1T-HfTe2 (P-3m1), evaluated at temperature T = 600 K by r2SCAN+rVV10 => median mean free path (MFP) of heat-conducting phonons 24 nm, median speed of heat-carrying phonons 1.6 km/s, median relaxation time of heat-carrying phonons 12 ps
Gd7CoI12 (P1), evaluated at temperature T = 300 K by r2SCAN+rVV10 => median mean free path (MFP) of heat-conducting phonons 28 nm, median speed of heat-carrying phonons 1.4 km/s, median relaxation time of heat-carrying phonons 18 ps
Na3BiO4 (P2/c), evaluated at temperature T = 300 K by DFT (r2SCAN) => median mean free path (MFP) of heat-conducting phonons 22 nm, median speed of heat-carrying phonons 2.7 km/s, median relaxation time of heat-carrying phonons 8.2 ps
LiHoP4O12 (C2/c), evaluated at temperature T = 300 K by DFT (r2SCAN) => median mean free path (MFP) of heat-conducting phonons 24 nm, median speed of heat-carrying phonons 3.0 km/s, median relaxation time of heat-carrying phonons 8.0 ps